First-principles data

According to r2SCAN meta-GGA, a neutral Ca-on-Pb antisite in Sr2CaPbSe4 (space group P2/m) (32-atom cell, from the pure elements) has a formation energy of -3.32 eV.

According to HISS, a (100)-oriented Pd$_3$Cu$_7$ surface (space group #12) (t$_{film}$ = 19.3 Å) has a calculated band gap of 0.00 eV.

At the DFT (PBEsol) level, Cs$_\text{Ba}$ (site 2 of 2) in Ba$_3$ScNb$_2$O$_9$ (space group #164) (1 in every 6 substituted) shows a substitution energy of 2.40 eV.

At the HSE06 hybrid DFT level, a (110)-oriented NiSn$_6$Bi surface (space group #12) (t$_{film}$ = 10.3 Å) shows a work function of 4.23 eV.